DFT results

- YSc4InN6 (space group P3m1): optB88-vdW electron effective mass m* 0.35 mₑ
- Sc4SbS2 (space group Cmcm): HISS D(E) averaged from about 0.4 eV below to about 0.4 eV above EF 0.375 states/eV per atom
- Mg5Y (space group P4/mmm): rSCAN optical reflectance for 589 nm light 72.05 %, n at 589 nm 2.179, extinction coefficient k at 589 nm 4.591, n at 193 nm 0.344, extinction coefficient k at 193 nm 1.465
- Ba2SnO2Se2 (space group P21/m): DFT-PBEsol heat of formation -1.9 eV/atom